Simulation summary

We ran LDA on AlB3N4 (Cm) (-0.8% strain applied along the [100] axis) and found that its computed band-gap energy is 2.46 eV.